First-principles data

With DFT (r2SCAN), we obtain for φ-Mn3Al10 a relative change in magnetic moment per unit volumetric strain, (dM/M)/(dV/V) of 1.70 and a hydrostatic bulk modulus of 101 GPa. Calculations on intermetallic Ti6AgBi [Amm2] with DFT (r2SCAN) yield a relative change in magnetic moment per unit volumetric strain, (dM/M)/(dV/V) of 1.80 and a hydrostatic bulk modulus of 106 GPa. Calculations on intermetallic TiRhZn4 [F-43m] with DFT (r2SCAN) yield a relative change in magnetic moment per unit volumetric strain, (dM/M)/(dV/V) of 0.68 and a hydrostatic bulk modulus of 143 GPa. With DFT (r2SCAN), we obtain for the vanadium manganese boride VMnB3 [Cmcm] a relative change in magnetic moment per unit volumetric strain, (dM/M)/(dV/V) of 1.95 and a hydrostatic bulk modulus of 261 GPa. With DFT (r2SCAN), we obtain for the zirconium vanadium nitride Zr4VN4 [I4/m] a relative change in magnetic moment per unit volumetric strain, (dM/M)/(dV/V) of 3.10 and a hydrostatic bulk modulus of 199 GPa. Calculations on the yttrium gallium oxide Y3GaO [Cmcm] with DFT (r2SCAN) yield a relative change in magnetic moment per unit volumetric strain, (dM/M)/(dV/V) of -0.74 and a hydrostatic bulk modulus of 85.1 GPa. Calculations on intermetallic LaSc3 [P-6m2] with DFT (r2SCAN) yield a relative change in magnetic moment per unit volumetric strain, (dM/M)/(dV/V) of 1.12 and a hydrostatic bulk modulus of 44.3 GPa. Calculations on intermetallic Er3Pt [Pnma] with DFT (r2SCAN) (remark: 4f moments left out) yield a relative change in magnetic moment per unit volumetric strain, (dM/M)/(dV/V) of 1.96 and a hydrostatic bulk modulus of 60.9 GPa. With r2SCAN+rVV10, we obtain for intermetallic Ba3Ca2Bi3 [P6_3/mcm] a relative change in magnetic moment per unit volumetric strain, (dM/M)/(dV/V) of 0.00 and a hydrostatic bulk modulus of 28.9 GPa. With DFT (r2SCAN), we obtain for the yttrium cobalt ruthenium boride Y2Co3Ru3B4 [P2/m] a relative change in magnetic moment per unit volumetric strain, (dM/M)/(dV/V) of 2.61 and a hydrostatic bulk modulus of 211 GPa. Calculations on Nb2V2GeSi [P4mm] with DFT (r2SCAN) yield a relative change in magnetic moment per unit volumetric strain, (dM/M)/(dV/V) of 12.3 and a hydrostatic bulk modulus of 190 GPa. Calculations on intermetallic Sc2HfZr5 [I4mm] with DFT (r2SCAN) yield a relative change in magnetic moment per unit volumetric strain, (dM/M)/(dV/V) of 5.29 and a hydrostatic bulk modulus of 79.0 GPa. With DFT (r2SCAN), we obtain for intermetallic WCr4 [I4/m] a relative change in magnetic moment per unit volumetric strain, (dM/M)/(dV/V) of 2.45 and a hydrostatic bulk modulus of 140 GPa. With r2SCAN+rVV10, we obtain for the cerium titanium antimonide Ce3TiSb5 [P6_3/mcm] a relative change in magnetic moment per unit volumetric strain, (dM/M)/(dV/V) of 0.95 and a hydrostatic bulk modulus of 64.3 GPa. Calculations on intermetallic WCrRh6 [P4/mmm] with DFT (r2SCAN) yield a relative change in magnetic moment per unit volumetric strain, (dM/M)/(dV/V) of 1.71 and a hydrostatic bulk modulus of 267 GPa. Calculations on intermetallic V4Ir5Ga [P4/mmm] with DFT (r2SCAN) yield a relative change in magnetic moment per unit volumetric strain, (dM/M)/(dV/V) of 4.58 and a hydrostatic bulk modulus of 268 GPa. With DFT (r2SCAN), we obtain for CoPd2Pt5 [I4/mmm] a relative change in magnetic moment per unit volumetric strain, (dM/M)/(dV/V) of 0.34 and a hydrostatic bulk modulus of 232 GPa. Calculations on the copper cobalt sulfide Cu3CoS4 [I-42m] with DFT (r2SCAN) yield a relative change in magnetic moment per unit volumetric strain, (dM/M)/(dV/V) of 1.74 and a hydrostatic bulk modulus of 87.4 GPa. Calculations on the yttrium platinum silicide Y2PtSi2 [C2/m] with DFT (r2SCAN) yield a relative change in magnetic moment per unit volumetric strain, (dM/M)/(dV/V) of -1.63 and a hydrostatic bulk modulus of 110 GPa. With DFT (r2SCAN), we obtain for TbFe6Ga6 [Immm] (remark: 4f moments left out) a relative change in magnetic moment per unit volumetric strain, (dM/M)/(dV/V) of 1.15 and a hydrostatic bulk modulus of 122 GPa. Calculations on NiIrAsO6 [P-31c] with r2SCAN+U yield a relative change in magnetic moment per unit volumetric strain, (dM/M)/(dV/V) of 0.33 and a hydrostatic bulk modulus of 153 GPa. With DFT (r2SCAN), we obtain for intermetallic Mn2VGa [Fm-3m] a relative change in magnetic moment per unit volumetric strain, (dM/M)/(dV/V) of 1.00 and a hydrostatic bulk modulus of 103 GPa. With DFT (r2SCAN), we obtain for Sc2Ni3Pt3 [Pmmm] a relative change in magnetic moment per unit volumetric strain, (dM/M)/(dV/V) of 1.45 and a hydrostatic bulk modulus of 186 GPa. Calculations on the nickel silicide Ni5Si [C2/m] with DFT (r2SCAN) yield a relative change in magnetic moment per unit volumetric strain, (dM/M)/(dV/V) of 2.29 and a hydrostatic bulk modulus of 229 GPa.